crystal & space group & functional & average volume per atom [Å³ per atom] \\
\hline
ZnNiPdO$_4$ & P2/m & r²SCAN+U & 10.9 \\